When an In atom (bonded to 5 O; 3.69 Å from the defect) at an O vacancy holding two H (charge 0; as two H on metals; the missing O was bonded to 2 Ga and 1 Zn; nearest metals Zn at 1.9 Å, Ga at 1.9 Å, Ga at 2.1 Å, Ga at 3.0 Å and Ga at 3.1 Å) in amorphous In-Ga-Zn oxide (In:Ga:Zn = 1:1:4) is calculated with LAK on r2SCAN geometries (remark: such values missed their lab check, which had only other elements; a learned potential made the glass; includes a lasting rearrangement of the glass), the quadrupole coupling C_Q of ¹¹⁵In is -199 MHz. We ran LAK on r2SCAN geometries on an In atom (bonded to 5 O; 2.69 Å from the defect) at interstitial H (charge -1; as a hydroxyl; nearest metals Ga at 2.4 Å, Ga at 2.5 Å, In at 2.7 Å, In at 2.7 Å and Ga at 2.7 Å) in amorphous In-Ga-O with In:Ga = 1:1 (remark: such values missed their lab check, which had only other elements; a learned potential made the glass; metals trap two of the electrons, and in HSE06 such forms are almost never as stable as charge +1; includes a lasting rearrangement of the glass) and found that its quadrupole coupling C_Q of ¹¹⁵In is 244 MHz. When an In atom (with a share of the trapped electrons; neighbours O at 2.09, 2.22, 2.32 and 2.33 Å; nearest metal Zn at 2.49 Å; 3.37 Å from the defect) at interstitial H (charge -1; as a hydroxyl; nearest metals Ga at 2.3 Å, Zn at 2.5 Å, Zn at 2.6 Å, In at 3.0 Å and Zn at 3.1 Å) in melt-quenched amorphous InGaZnO4 (quench rate 3 K/ps) is calculated with r2SCAN (remark: such values missed their lab check, which had only other elements; a learned potential made the glass; it may ionize in a larger cell; metals trap two of the electrons, and in HSE06 such forms are almost never as stable as charge +1), the quadrupole coupling C_Q of ¹¹⁵In is -496 MHz and the field-gradient asymmetry η is 0.48. When an In atom (bonded to 6 O; 2.57 Å from the defect) at interstitial H (charge +1; as a hydroxyl; nearest metals Zn at 2.5 Å, Ga at 2.5 Å, In at 2.6 Å, Ga at 2.7 Å and In at 2.8 Å) in amorphous In-Ga-Zn oxide (In:Ga:Zn = 2:1:1) is calculated with LAK on r2SCAN geometries (remark: such values missed their lab check, which had only other elements; a learned potential made the glass), the quadrupole coupling C_Q of ¹¹⁵In is -54 MHz. We ran r2SCAN on an In atom (bonded to 5 O; 3.77 Å from the defect) at an O vacancy holding two H (charge +2; as one H on metal and a hydroxyl; the missing O was bonded to 2 In, 1 Ga and 1 Zn; nearest metals In at 1.6 Å, Ga at 2.4 Å, In at 2.5 Å, Zn at 2.8 Å and In at 3.7 Å) in amorphous indium gallium zinc oxide with an atomic ratio of In:Ga:Zn = 4:1:1 (remark: such values missed their lab check, which had only other elements; a learned potential made the glass) and found that its quadrupole coupling C_Q of ¹¹⁵In is -229 MHz and its field-gradient asymmetry η is 0.76. We ran r2SCAN on an In atom (bonded to 5 O; 3.77 Å from the defect) at an O vacancy (charge 0; the missing O was bonded to 3 In; nearest metals In at 1.7 Å, In at 2.0 Å, In at 2.1 Å, In at 3.7 Å and In at 3.7 Å) in amorphous In-Ga-O with In:Ga = 3:1 (remark: such values missed their lab check, which had only other elements; a learned potential made the glass; the structure isn't a minimum in HSE06; it may ionize in a larger cell) and found that its quadrupole coupling C_Q of ¹¹⁵In is 138 MHz and its field-gradient asymmetry η is 0.62. When an In atom (with a share of the trapped electrons; neighbours O at 2.21, 2.22, 2.22 and 2.29 Å; nearest metal Zn at 3.04 Å; 1.96 Å from the defect) at an O vacancy (charge 0; the missing O was bonded to 3 In; nearest metals In at 2.0 Å, In at 2.1 Å, In at 2.3 Å, In at 2.9 Å and Zn at 3.2 Å) in amorphous indium gallium zinc oxide with an atomic ratio of In:Ga:Zn = 10:1:1 is calculated with HSE06 on r2SCAN geometries (remark: such values missed their lab check, which had only other elements; a learned potential made the glass; it may ionize in a larger cell), the quadrupole coupling C_Q of ¹¹⁵In is 175 MHz and the field-gradient asymmetry η is 0.78. When an In atom (bonded to 6 O; 2.63 Å from the defect) at interstitial H (charge +1; as a hydroxyl; nearest metals In at 2.5 Å, In at 2.6 Å, In at 2.9 Å, In at 3.2 Å and Zn at 3.2 Å) in amorphous In-Zn-O with In:Zn = 1:1 is calculated with LAK on r2SCAN geometries (remark: such values missed their lab check, which had only other elements; a learned potential made the glass; includes a lasting rearrangement of the glass), the quadrupole coupling C_Q of ¹¹⁵In is 99 MHz. We ran HSE06 on r2SCAN geometries on an In atom (bonded to 5 O at 2.01 to 2.31 Å) in amorphous indium gallium zinc oxide with an atomic ratio of In:Ga:Zn = 2:2:1 (quenched sample no. 4, free of defects) (remark: such values missed their lab check, which had only other elements; a learned potential made the glass) and found that its quadrupole coupling C_Q of ¹¹⁵In is -377 MHz. We ran LAK on r2SCAN geometries on an In atom (bonded to 6 O at 2.10 to 2.51 Å) in amorphous indium gallium zinc oxide with an atomic ratio of In:Ga:Zn = 3:1:1 (quenched sample no. 2, free of defects) (remark: such values missed their lab check, which had only other elements; a learned potential made the glass) and found that its quadrupole coupling C_Q of ¹¹⁵In is -232 MHz. We ran HSE06 on r2SCAN geometries on an In atom (bonded to 6 O; 3.14 Å from the defect) at an O vacancy (charge +2; the missing O was bonded to 4 In; nearest metals In at 2.3 Å, In at 2.5 Å, In at 2.5 Å, In at 2.6 Å and In at 3.1 Å) in non-crystalline In2O3 (remark: such values missed their lab check, which had only other elements; a learned potential made the glass) and found that its quadrupole coupling C_Q of ¹¹⁵In is -243 MHz. We ran LAK on r2SCAN geometries on an In atom (bonded to 5 O; 3.06 Å from the defect) at an O vacancy (charge 0; the missing O was bonded to 1 In and 2 Ga; nearest metals In at 1.6 Å, Ga at 1.7 Å, Ga at 2.9 Å, In at 3.1 Å and Zn at 3.4 Å) in amorphous indium gallium zinc oxide with an atomic ratio of In:Ga:Zn = 1:2:1 (remark: such values missed their lab check, which had only other elements; a learned potential made the glass; includes a lasting rearrangement of the glass) and found that its quadrupole coupling C_Q of ¹¹⁵In is 199 MHz. When an In atom (bonded to 5 O; 2.96 Å from the defect) at interstitial H (charge -1; as H on metal; nearest metals Zn at 1.7 Å, In at 2.0 Å, In at 2.8 Å, In at 3.0 Å and Zn at 3.1 Å) in amorphous indium gallium zinc oxide with an atomic ratio of In:Ga:Zn = 5:1:6 is calculated with HSE06 on r2SCAN geometries (remark: such values missed their lab check, which had only other elements; a learned potential made the glass; usually not the lowest form at this charge), the quadrupole coupling C_Q of ¹¹⁵In is -176 MHz. When an In atom (bonded to 5 O; 3.23 Å from the defect) at an O vacancy holding one H (charge +1; as H on metal; the missing O was bonded to 1 In, 1 Ga and 1 Zn; nearest metals Ga at 1.8 Å, In at 2.1 Å, Zn at 2.4 Å, In at 3.2 Å and Zn at 3.3 Å) in amorphous In-Ga-Zn oxide (In:Ga:Zn = 4:2:3) is calculated with HSE06 on r2SCAN geometries (remark: such values missed their lab check, which had only other elements; a learned potential made the glass; the sign means little, as η is near 1), the quadrupole coupling C_Q of ¹¹⁵In is -144 MHz. When an In atom (with a share of the trapped electrons; neighbours O at 2.14, 2.23, 2.23, 2.26 and 2.48 Å; nearest metal Zn at 3.07 Å; 3.73 Å from the defect) at interstitial H (charge -1; as a hydroxyl; nearest metals Zn at 2.6 Å, In at 2.7 Å, In at 2.8 Å, Zn at 2.9 Å and In at 3.1 Å) in amorphous In-Zn-O with In:Zn = 2:1 is calculated with r2SCAN (remark: such values missed their lab check, which had only other elements; a learned potential made the glass; it may ionize in a larger cell; metals trap two of the electrons, and in HSE06 such forms are almost never as stable as charge +1), the quadrupole coupling C_Q of ¹¹⁵In is -81 MHz and the field-gradient asymmetry η is 0.56. We ran r2SCAN on an In atom (bonded to 6 O at 2.09 to 2.38 Å) in amorphous indium gallium zinc oxide with an atomic ratio of In:Ga:Zn = 3:1:2 (quenched sample no. 6, free of defects) (remark: such values missed their lab check, which had only other elements; a learned potential made the glass) and found that its quadrupole coupling C_Q of ¹¹⁵In is -275 MHz and its field-gradient asymmetry η is 0.38.